DFT results

transition-state theory on ωB97M-V//r2SCAN+rVV10 gives the reaction OH* + Hhfac → hfac* + H2O (Hhfac = hexafluoroacetylacetone (enol)) on amorphous HfO2 film surface with an areal OH density of 6.7/nm² (surface cell area 1.19 nm², p = 10 Pa) (remark: r2SCAN+rVV10 missed its lab check on sticking probabilities; one patch of a glass that a learned potential made; other bonds change too; with estimated vibrations) a log₁₀ of the net reaction rate per surface site (s⁻¹) at 150 °C, side reactions ignored of 4.2, a log₁₀ of the net reaction rate per surface site (s⁻¹) at 250 °C, side reactions ignored of 4.2, a log₁₀ of the net reaction rate per surface site (s⁻¹) at 350 °C, side reactions ignored of 3.2 and a log₁₀ of the net reaction rate per surface site (s⁻¹) at 450 °C, side reactions ignored of 2.8.
transition-state theory on ωB97M-V//r2SCAN+rVV10 gives the reaction [C2H3O2]* + Hf(MeCp)2Me(OMe) → Me* + [C2H3O2]Hf(MeCp)2(OMe) (Hf(MeCp)2Me(OMe) = methoxo(methyl)bis(methylcyclopentadienyl)hafnium) at a full inhibitor layer of acetic acid (bound by AcOH + OH* → C2H3O2* + H2O; 3.4 per nm²) on amorphous SiO2 with 4.1 OH per nm² (1.45 nm² cell, gas at 10 Pa) (remark: not checked against measurements; an unconfirmed saddle; one patch of a glass that a learned potential made; the separated products may be too high; the slab has a lower form; with estimated vibrations) a log₁₀ of the net reaction rate per surface site (s⁻¹) at 150 °C, side reactions ignored of -14.9, a log₁₀ of the net reaction rate per surface site (s⁻¹) at 250 °C, side reactions ignored of -12.7 and a log₁₀ of the net reaction rate per surface site (s⁻¹) at 350 °C, side reactions ignored of -11.2.
transition-state theory on rev-vdW-DF2//r2SCAN+rVV10 predicts that the reaction [C5H4N]* + MoO2Cl2 → Cl* + [C5H4N]MoO2Cl* at a full inhibitor layer of pyridine (bound by pyridine → C5H4N* + ½ H2; 4.5 per nm²) on bare TiN(100) (1.78 nm² cell, gas at 10 Pa) (remark: not checked against measurements; from a constrained structure, not a true saddle; the adsorbed precursor is ionized, so this holds only at about one per cell; the product can fall back, so it assumes a further step that takes 1 s; the top may be a constrained point on the way into the layer; with estimated vibrations) has a log₁₀ of the net reaction rate per surface site (s⁻¹) at 250 °C, side reactions ignored of -23.6, a log₁₀ of the net reaction rate per surface site (s⁻¹) at 400 °C, side reactions ignored of -21.5 and a log₁₀ of the net reaction rate per surface site (s⁻¹) at 550 °C, side reactions ignored of -20.2.
transition-state theory on rev-vdW-DF2//r2SCAN+rVV10 predicts that the reaction Mo(NtBu)2(NMe2)* + H2 → MoH(NtBu)2* + HNMe2 on amorphous Si3N4 with 4.3 NH2 and 4.3 NH per nm², carrying the product of N-H* + Mo(NtBu)2(NMe2)2 → N-Mo(NtBu)2(NMe2)* + HNMe2 (2.33 nm² cell, gas at 10 Pa) (remark: not checked against measurements; its edge-sharing tetrahedra may be unusually reactive; one patch of a glass that a learned potential made; the adsorbed and transition states count from slightly different forms of the surface; the reference surface relaxed to a lower form; the slab has a lower form) has a log₁₀ of the net reaction rate per surface site (s⁻¹) at 150 °C, side reactions ignored of -14.1, a log₁₀ of the net reaction rate per surface site (s⁻¹) at 250 °C, side reactions ignored of -11.0, a log₁₀ of the net reaction rate per surface site (s⁻¹) at 350 °C, side reactions ignored of -8.8 and a log₁₀ of the net reaction rate per surface site (s⁻¹) at 450 °C, side reactions ignored of -7.3.
transition-state theory on rev-vdW-DF2//r2SCAN+rVV10 gives the reaction Mo(CO)6 → Mo(CO)5* + CO* at a full inhibitor layer of aniline (bound by aniline → C6H6N* + ½ H2; 2.6 per nm²) on bare Mo(110) (1.54 nm² cell, gas at 10 Pa) (remark: not checked against measurements; with estimated vibrations) a log₁₀ of the net reaction rate per surface site (s⁻¹) at 150 °C, side reactions ignored of -15.1, a log₁₀ of the net reaction rate per surface site (s⁻¹) at 250 °C, side reactions ignored of -12.9 and a log₁₀ of the net reaction rate per surface site (s⁻¹) at 350 °C, side reactions ignored of -11.5.
transition-state theory on rev-vdW-DF2//r2SCAN+rVV10 gives the reaction Ru(dmpd)2 → C14H21Ru* + H* (by C-H scission; Ru(dmpd)2 = bis(2,4-dimethylpentadienyl)ruthenium) at a full inhibitor layer of aniline (bound by aniline → C6H6N* + ½ H2; 1.9 per nm²) on bare Ru(0001) surface (surface cell area 1.57 nm², p = 10 Pa) (remark: not checked against measurements; assumes that the H is carried off; with estimated vibrations) a log₁₀ of the net reaction rate per surface site (s⁻¹) at 150 °C, side reactions ignored of -2.9, a log₁₀ of the net reaction rate per surface site (s⁻¹) at 250 °C, side reactions ignored of -2.9 and a log₁₀ of the net reaction rate per surface site (s⁻¹) at 350 °C, side reactions ignored of -2.9.
transition-state theory on rev-vdW-DF2//r2SCAN+rVV10 predicts that the reaction Ru(EtCp)2 → Ru(EtCp)* + EtCp* (Ru(EtCp)2 = bis(ethylcyclopentadienyl)ruthenium) at a full inhibitor layer of butylphosphonic acid (bound by BuPO3H2 → PC4H10O3* + ½ H2; 5.4 per nm²), less one molecule per cell, on bare Cu(111) surface (surface cell area 1.48 nm², p = 10 Pa) (remark: not checked against measurements; a surface atom is drawn up, over an unknown barrier; from a constrained structure, not a true saddle; the final products' energy is unknown; the inhibitors move aside, over an unknown barrier; the reference layer relaxed to a lower form; with estimated vibrations) has a log₁₀ of the net reaction rate per surface site (s⁻¹) at 150 °C, side reactions ignored of -41.7, a log₁₀ of the net reaction rate per surface site (s⁻¹) at 250 °C, side reactions ignored of -33.8 and a log₁₀ of the net reaction rate per surface site (s⁻¹) at 350 °C, side reactions ignored of -28.5.
transition-state theory on rev-vdW-DF2//r2SCAN+rVV10 predicts that the reaction O-H* + Ru(EtCp)2 → O-Ru(EtCp)* + EtCpH (Ru(EtCp)2 = bis(ethylcyclopentadienyl)ruthenium) on amorphous WO3 with 4.1 OH per nm² (a model of tungsten's native oxide) (1.46 nm² cell, gas at 10 Pa) (remark: this method missed its lab check on sticking probabilities; a lower path may exist; one patch of a glass that a learned potential made) has a log₁₀ of the net reaction rate per surface site (s⁻¹) at 150 °C, side reactions ignored of -6.0, a log₁₀ of the net reaction rate per surface site (s⁻¹) at 250 °C, side reactions ignored of -4.0, a log₁₀ of the net reaction rate per surface site (s⁻¹) at 350 °C, side reactions ignored of -2.7 and a log₁₀ of the net reaction rate per surface site (s⁻¹) at 450 °C, side reactions ignored of -2.0.
transition-state theory on rev-vdW-DF2//r2SCAN+rVV10 predicts that the reaction [C4H3N]H* + Hf(NMe2)4 → [C4H3N]Hf(NMe2)3* + HNMe2 (Hf(NMe2)4 = tetrakis(dimethylamido)hafnium) at a full inhibitor layer of pyrrole (bound by pyrrole → C4H4N* + ½ H2; 4.7 per nm²) on bare W(110) surface (surface cell area 1.48 nm², p = 10 Pa) (remark: not checked against measurements; an unconfirmed saddle; with estimated vibrations) has a log₁₀ of the net reaction rate per surface site (s⁻¹) at 150 °C, side reactions ignored of -9.9, a log₁₀ of the net reaction rate per surface site (s⁻¹) at 250 °C, side reactions ignored of -9.3 and a log₁₀ of the net reaction rate per surface site (s⁻¹) at 350 °C, side reactions ignored of -8.9.
transition-state theory on optB88-vdW//r2SCAN+rVV10 predicts that the reaction Hf(NMe2)4 → C8H23HfN4* + H* (by C-H scission; Hf(NMe2)4 = tetrakis(dimethylamido)hafnium) at a full inhibitor layer of ethanol (bound by EtOH → C2H5O* + ½ H2; 4.2 per nm²), less one molecule per cell, on bare Pt(111) (1.67 nm² cell, gas at 10 Pa) (remark: not checked against measurements; assumes that the H is carried off; from a constrained structure, not a true saddle; with estimated vibrations) has a log₁₀ of the net reaction rate per surface site (s⁻¹) at 150 °C, side reactions ignored of 4.1, a log₁₀ of the net reaction rate per surface site (s⁻¹) at 250 °C, side reactions ignored of 4.1 and a log₁₀ of the net reaction rate per surface site (s⁻¹) at 350 °C, side reactions ignored of 4.0.
transition-state theory on ωB97M-V//r2SCAN+rVV10 predicts that the reaction Mo(CO)6 → Mo(CO)5* + CO at a full inhibitor layer of pyridine (bound by pyridine → pyridine*; 0.9 per nm²) on amorphous Al2O3 film surface with an areal OH density of 7.2/nm² (surface cell area 1.11 nm², p = 10 Pa) (remark: not checked against measurements; one patch of a glass that a learned potential made; the slab has a lower form; with estimated vibrations) has a log₁₀ of the net reaction rate per surface site (s⁻¹) at 150 °C, side reactions ignored of -4.1, a log₁₀ of the net reaction rate per surface site (s⁻¹) at 250 °C, side reactions ignored of -3.4 and a log₁₀ of the net reaction rate per surface site (s⁻¹) at 350 °C, side reactions ignored of -2.9.
transition-state theory on rev-vdW-DF2//r2SCAN+rVV10 gives the reaction Ru(EtCp)2 → C14H17Ru* + H* (by C-H scission, and then H2O leaves to the gas; Ru(EtCp)2 = bis(ethylcyclopentadienyl)ruthenium) at a full inhibitor layer of (dimethylamino)trimethylsilane (bound by SiMe3(NMe2) + H* → SiC3H9* + C2H7N; 2.8 per nm²) on Cu2O(100) with 5.6 bridging OH per nm² (a model of copper's native oxide) (1.43 nm² cell, gas at 10 Pa) (remark: not checked against measurements; a higher saddle may lie on the way; a surface atom is drawn up, over an unknown barrier; an unconfirmed saddle; with estimated vibrations) a log₁₀ of the net reaction rate per surface site (s⁻¹) at 150 °C, side reactions ignored of -32.6, a log₁₀ of the net reaction rate per surface site (s⁻¹) at 250 °C, side reactions ignored of -25.9 and a log₁₀ of the net reaction rate per surface site (s⁻¹) at 350 °C, side reactions ignored of -21.3.
transition-state theory on r2SCAN+rVV10 gives the reaction Ge-H* + BuSH → Ge-SBu* + H2 (BuSH = butanethiol) on Si0.5Ge0.5(100)(2×1) at 1 ML H coverage (one H on each dimer atom) (surface cell area 1.22 nm², p = 10 Pa) (remark: this method missed its lab check on sticking probabilities; one random arrangement of the alloy; with estimated vibrations) a log₁₀ of the net reaction rate per surface site (s⁻¹) at 150 °C, side reactions ignored of -17.5, a log₁₀ of the net reaction rate per surface site (s⁻¹) at 250 °C, side reactions ignored of -14.3, a log₁₀ of the net reaction rate per surface site (s⁻¹) at 350 °C, side reactions ignored of -12.2 and a log₁₀ of the net reaction rate per surface site (s⁻¹) at 450 °C, side reactions ignored of -10.6.
transition-state theory on optB88-vdW//r2SCAN+rVV10 gives the reaction O-H* + MoOCl4 → O-MoCl4(OH)* on amorphous MoO3 with 4.1 OH per nm² (a model of molybdenum's native oxide) (1.46 nm² cell, gas at 10 Pa) (remark: r2SCAN+rVV10 missed its lab check on sticking probabilities; an upper limit; from a constrained structure, not a true saddle; one patch of a glass that a learned potential made; the product can fall back, so it assumes a further step that takes 1 s; with estimated vibrations) a log₁₀ of the net reaction rate per surface site (s⁻¹) at 150 °C, side reactions ignored of -12.8, a log₁₀ of the net reaction rate per surface site (s⁻¹) at 250 °C, side reactions ignored of -13.0, a log₁₀ of the net reaction rate per surface site (s⁻¹) at 350 °C, side reactions ignored of -13.1 and a log₁₀ of the net reaction rate per surface site (s⁻¹) at 450 °C, side reactions ignored of -13.2.
transition-state theory on ωB97M-V//r2SCAN+rVV10 predicts that the reaction Si-H* + PH3 → Si-PH2* + H2 on Si(110) at 1 ML H coverage (one H on every top-layer Si) (surface cell area 1.25 nm², p = 10 Pa) (remark: r2SCAN+rVV10 missed its lab check on sticking probabilities; with estimated vibrations) has a log₁₀ of the net reaction rate per surface site (s⁻¹) at 150 °C, side reactions ignored of -26.2, a log₁₀ of the net reaction rate per surface site (s⁻¹) at 250 °C, side reactions ignored of -20.9, a log₁₀ of the net reaction rate per surface site (s⁻¹) at 350 °C, side reactions ignored of -17.2 and a log₁₀ of the net reaction rate per surface site (s⁻¹) at 450 °C, side reactions ignored of -14.5.